1. the reaction RuCp(CO)* → Ru(Cp)* + CO* on Ru(10-15): harmonic transition-state theory on RPBE//rev-vdW-DF2 log10 of the forward rate constant in s⁻¹ (200 °C) 10.5, log10 of the forward rate constant in s⁻¹ (300 °C) 11.0, log10 of the forward rate constant in s⁻¹ (400 °C) 11.3, log10 of the backward rate constant in s⁻¹ (300 °C, per site at unit coverages) 11.8
2. CHC* + O* → C2* + OH* on Rh(211): harmonic transition-state theory on optB88-vdW//rev-vdW-DF2 (remark: the same calculation in rev-vdW-DF2 missed its lab check on barriers) log10 of the forward rate constant in s⁻¹ (200 °C, per site at unit coverages) -7.6, log10 of the forward rate constant in s⁻¹ (300 °C, per site at unit coverages) -4.0, log10 of the forward rate constant in s⁻¹ (400 °C, per site at unit coverages) -1.4, log10 of the backward rate constant in s⁻¹ (300 °C, per site at unit coverages) -1.6
3. *SiCl3N(CH3)2 → *N(CH3)2 + *SiCl3 on the Si-terminated (10-12) facet of NbSi2: harmonic transition-state theory on RPBE//rev-vdW-DF2 (remark: the reactant is unbound in this method, so this means little) log10 of the forward rate constant in s⁻¹ (200 °C) -4.6, log10 of the forward rate constant in s⁻¹ (300 °C) -1.6, log10 of the forward rate constant in s⁻¹ (400 °C) 0.4
4. reaction Al(N(CH3)2)* + H* → Al* + HN(CH3)2* on Al-terminated θ-CuAl2(001): harmonic transition-state theory on r2SCAN+rVV10//rev-vdW-DF2 (remark: the same calculation in rev-vdW-DF2 missed its lab check on barriers; the saddle is only one stage's, and another may be higher; DFT didn't follow the whole path) log10 of the forward rate constant in s⁻¹ (200 °C, per site at unit coverages) 0.5, log10 of the forward rate constant in s⁻¹ (300 °C, per site at unit coverages) 2.9, log10 of the forward rate constant in s⁻¹ (400 °C, per site at unit coverages) 4.6, log10 of the backward rate constant in s⁻¹ (300 °C, per site at unit coverages) 2.2
5. the reaction CO2* → CO* + O* on Si-terminated TaSi2(10-12): harmonic transition-state theory on r2SCAN+rVV10//rev-vdW-DF2 (remark: the same calculation in rev-vdW-DF2 missed its lab check on barriers; the surface itself rearranges) log10 of the forward rate constant in s⁻¹ (200 °C) 7.8, log10 of the forward rate constant in s⁻¹ (300 °C) 9.0, log10 of the forward rate constant in s⁻¹ (400 °C) 9.8, log10 of the backward rate constant in s⁻¹ (300 °C, per site at unit coverages) -5.3
6. the reaction Co(CO)3(NO)* → Co(CO)3* + NO* on Si-terminated CoSi2(111) precovered with 16.1 Si per nm², 1.12 nm² cell: harmonic transition-state theory on optB88-vdW//rev-vdW-DF2 (remark: the same calculation in rev-vdW-DF2 missed its lab check on clean surfaces' barriers) log10 of the forward rate constant in s⁻¹ (200 °C) 2.8, log10 of the forward rate constant in s⁻¹ (300 °C) 4.7, log10 of the forward rate constant in s⁻¹ (400 °C) 5.9, log10 of the backward rate constant in s⁻¹ (300 °C, per site at unit coverages) 8.9, log10 of the reaction probability per collision from the gas (300 °C) -6.0
7. Ti(HI)NI3* formation from Ti(NH)I4* on N/Ti-terminated TiN(100): harmonic transition-state theory on rev-vdW-DF2 (remark: this method missed its lab check on barriers; a much lower path may exist; only an estimate, as no saddle converged) log10 of the forward rate constant in s⁻¹ (200 °C) -29.9, log10 of the forward rate constant in s⁻¹ (300 °C) -22.3, log10 of the forward rate constant in s⁻¹ (400 °C) -17.0, log10 of the backward rate constant in s⁻¹ (300 °C) -12.8
8. the reaction CH3C(CH2)CH3* → CH3C(CH)CH3* + H* on W(110): harmonic transition-state theory on optB88-vdW//rev-vdW-DF2 (remark: the same calculation in rev-vdW-DF2 missed its lab check on barriers) log10 of the forward rate constant in s⁻¹ (200 °C) 9.5, log10 of the forward rate constant in s⁻¹ (300 °C) 10.2, log10 of the forward rate constant in s⁻¹ (400 °C) 10.7, log10 of the backward rate constant in s⁻¹ (300 °C, per site at unit coverages) 5.3, log10 of the reaction probability per collision from the gas (300 °C) 0.0
9. SiFI2* → SiFI* + I* on the Si-terminated (10-11) surface of hexagonal MoSi2: harmonic transition-state theory on optB88-vdW//rev-vdW-DF2 (remark: the same calculation in rev-vdW-DF2 missed its lab check on barriers; an adsorbate has partly split; the surface itself rearranges) log10 of the forward rate constant in s⁻¹ (200 °C) 10.8, log10 of the forward rate constant in s⁻¹ (300 °C) 11.1, log10 of the forward rate constant in s⁻¹ (400 °C) 11.3
10. the reaction CH3CH(CH3)NC(CH3)N* → CH3C(CH3)NC(CH3)N* + H* on Co/Si-terminated CoSi(100): harmonic transition-state theory on RPBE//rev-vdW-DF2 log10 of the forward rate constant in s⁻¹ (200 °C) 9.4, log10 of the forward rate constant in s⁻¹ (300 °C) 10.1, log10 of the forward rate constant in s⁻¹ (400 °C) 10.7, log10 of the backward rate constant in s⁻¹ (300 °C, per site at unit coverages) 11.2
11. reaction Al(MeCp)* → Al* + (MeCp)* on Al/Sc-terminated Al3Sc(111): harmonic transition-state theory on r2SCAN+rVV10//rev-vdW-DF2 (remark: the same calculation in rev-vdW-DF2 missed its lab check on barriers; DFT didn't follow the whole path) log10 of the forward rate constant in s⁻¹ (200 °C) 7.1, log10 of the forward rate constant in s⁻¹ (300 °C) 7.9, log10 of the forward rate constant in s⁻¹ (400 °C) 8.4, log10 of the backward rate constant in s⁻¹ (300 °C, per site at unit coverages) 5.7, log10 of the reaction probability per collision from the gas (300 °C) 0.0
12. reaction Mo(PhMe)* → Mo* + PhMe* on Mo(110): harmonic transition-state theory on rev-vdW-DF2 (remark: this method missed its lab check on barriers) log10 of the forward rate constant in s⁻¹ (200 °C) 8.7, log10 of the forward rate constant in s⁻¹ (300 °C) 9.5, log10 of the forward rate constant in s⁻¹ (400 °C) 10.0, log10 of the backward rate constant in s⁻¹ (300 °C, per site at unit coverages) 9.1
13. SiHCH2CHCH2 dissociation into CH2CHCH2 and SiH on the Ni-terminated (100) surface of δ-Ni2Si (lattice axes b < a < c): harmonic transition-state theory on rev-vdW-DF2 (remark: this method missed its lab check on barriers) log10 of the forward rate constant in s⁻¹ (200 °C) 6.0, log10 of the forward rate constant in s⁻¹ (300 °C) 7.2, log10 of the forward rate constant in s⁻¹ (400 °C) 8.1, log10 of the backward rate constant in s⁻¹ (300 °C, per site at unit coverages) 6.9
14. reaction Ru(OH)* + H* → Ru* + H2O* on Ru/Si-terminated CsCl-type RuSi(110): harmonic transition-state theory on RPBE//rev-vdW-DF2 (remark: the saddle is only one stage's, and another may be higher; DFT didn't follow the whole path) log10 of the forward rate constant in s⁻¹ (200 °C, per site at unit coverages) 1.0, log10 of the forward rate constant in s⁻¹ (300 °C, per site at unit coverages) 2.9, log10 of the forward rate constant in s⁻¹ (400 °C, per site at unit coverages) 4.3, log10 of the backward rate constant in s⁻¹ (300 °C, per site at unit coverages) 8.1
15. the reaction CH2NC* → CH2* + CN* on Si-terminated IrSi(011) (axes b < a < c): harmonic transition-state theory on RPBE//rev-vdW-DF2 log10 of the forward rate constant in s⁻¹ (200 °C) -0.4, log10 of the forward rate constant in s⁻¹ (300 °C) 2.2, log10 of the forward rate constant in s⁻¹ (400 °C) 4.1, log10 of the backward rate constant in s⁻¹ (300 °C, per site at unit coverages) 4.3
16. reaction cod* → cyclo[CH2CH2CHCHCH2CHCHCH]* + H* on Si-terminated PtSi(011) (axes b < a < c), cod: 1,5-cyclooctadiene: harmonic transition-state theory on optB88-vdW//rev-vdW-DF2 (remark: the same calculation in rev-vdW-DF2 missed its lab check on barriers) log10 of the forward rate constant in s⁻¹ (200 °C) 0.8, log10 of the forward rate constant in s⁻¹ (300 °C) 2.8, log10 of the forward rate constant in s⁻¹ (400 °C) 4.2, log10 of the reaction probability per collision from the gas (300 °C) 0.0
17. CH3C(O)NCH* → CH3C(O)N* + CH* on Ni(111): harmonic transition-state theory on RPBE//rev-vdW-DF2 log10 of the forward rate constant in s⁻¹ (200 °C) 1.8, log10 of the forward rate constant in s⁻¹ (300 °C) 3.8, log10 of the forward rate constant in s⁻¹ (400 °C) 5.2, log10 of the backward rate constant in s⁻¹ (300 °C, per site at unit coverages) -0.5
18. COOH* → CO* + OH* on Al/Co-terminated CoAl(110): harmonic transition-state theory on RPBE//rev-vdW-DF2 log10 of the forward rate constant in s⁻¹ (200 °C) 8.5, log10 of the forward rate constant in s⁻¹ (300 °C) 9.3, log10 of the forward rate constant in s⁻¹ (400 °C) 9.9, log10 of the backward rate constant in s⁻¹ (300 °C, per site at unit coverages) -3.0
19. the reaction MoO(NH3)(OH)* → MoO(NH3)* + OH* on Mo/N-terminated β-Mo2N(001): harmonic transition-state theory on r2SCAN+rVV10//rev-vdW-DF2 (remark: the same calculation in rev-vdW-DF2 missed its lab check on barriers) log10 of the forward rate constant in s⁻¹ (200 °C) 1.4, log10 of the forward rate constant in s⁻¹ (300 °C) 3.3, log10 of the forward rate constant in s⁻¹ (400 °C) 4.7, log10 of the backward rate constant in s⁻¹ (300 °C, per site at unit coverages) 12.9
20. *CH2NH → *CH2 + *NH on the Al-terminated (110) facet of Al3Ta: harmonic transition-state theory on r2SCAN+rVV10//rev-vdW-DF2 (remark: the same calculation in rev-vdW-DF2 missed its lab check on barriers) log10 of the forward rate constant in s⁻¹ (200 °C) 4.4, log10 of the forward rate constant in s⁻¹ (300 °C) 6.0, log10 of the forward rate constant in s⁻¹ (400 °C) 7.2, log10 of the backward rate constant in s⁻¹ (300 °C, per site at unit coverages) -3.3, log10 of the reaction probability per collision from the gas (300 °C) 0.0
21. elementary step CHCC* + * → CHC* + C* on Ir(211): harmonic transition-state theory on rev-vdW-DF2 (remark: this method missed its lab check on barriers) log10 of the forward rate constant in s⁻¹ (200 °C) 1.4, log10 of the forward rate constant in s⁻¹ (300 °C) 3.4, log10 of the forward rate constant in s⁻¹ (400 °C) 4.8, log10 of the backward rate constant in s⁻¹ (300 °C, per site at unit coverages) -2.3
22. elementary step Ta(CH3O)3(NH3)(ad) → Ta(CH3O)3(ad) + NH3(ad) on ε-TaN(10-11) terminated by N atoms: harmonic transition-state theory on RPBE//rev-vdW-DF2 log10 of the forward rate constant in s⁻¹ (200 °C) 5.9, log10 of the forward rate constant in s⁻¹ (300 °C) 7.3, log10 of the forward rate constant in s⁻¹ (400 °C) 8.3, log10 of the backward rate constant in s⁻¹ (300 °C, per site at unit coverages) -4.9
23. the reaction CH2N* → HCN* + H* on Si-terminated C54-TiSi2(111): harmonic transition-state theory on optB88-vdW//rev-vdW-DF2 (remark: the same calculation in rev-vdW-DF2 missed its lab check on barriers) log10 of the forward rate constant in s⁻¹ (200 °C) 8.6, log10 of the forward rate constant in s⁻¹ (300 °C) 9.3, log10 of the forward rate constant in s⁻¹ (400 °C) 9.9, log10 of the backward rate constant in s⁻¹ (300 °C, per site at unit coverages) 8.9
24. H2O(a) + Cl(a) → HCl(a) + OH(a) on Mo3Si(110) (Si-terminated): harmonic transition-state theory on rev-vdW-DF2 (remark: this method missed its lab check on barriers) log10 of the forward rate constant in s⁻¹ (200 °C, per site at unit coverages) 7.9, log10 of the forward rate constant in s⁻¹ (300 °C, per site at unit coverages) 8.9, log10 of the forward rate constant in s⁻¹ (400 °C, per site at unit coverages) 9.7, log10 of the backward rate constant in s⁻¹ (300 °C, per site at unit coverages) 12.0
25. *HCO → *CH + *O on the Al/Rh-terminated RhAl(110) facet: harmonic transition-state theory on RPBE//rev-vdW-DF2 log10 of the forward rate constant in s⁻¹ (200 °C) -0.7, log10 of the forward rate constant in s⁻¹ (300 °C) 1.7, log10 of the forward rate constant in s⁻¹ (400 °C) 3.3, log10 of the backward rate constant in s⁻¹ (300 °C, per site at unit coverages) 2.4
26. reaction Al(CH3)3* → Al(CH3)2* + CH3* on Al/Ni-terminated NiAl(110) precovered with 1.2 acac per nm², 1.64 nm² cell, acac: acetylacetonate: harmonic transition-state theory on RPBE//rev-vdW-DF2 (remark: may be too fast, as any rise to the separated fragments isn't counted; the reactant is unbound in this method, so this means little) log10 of the forward rate constant in s⁻¹ (200 °C) 12.6, log10 of the forward rate constant in s⁻¹ (300 °C) 12.7, log10 of the forward rate constant in s⁻¹ (400 °C) 12.8